{"formula": "MoSi6W2", "sg": "C222", "xc": "r²SCAN+rVV10", "ΔHf [eV atom⁻¹]": -0.33}
{"formula": "Hf2Nb3Si8Ti3", "sg": "Pmm2", "xc": "PET-OMat-S (machine-learned potential)", "ΔHf [eV atom⁻¹]": -0.43}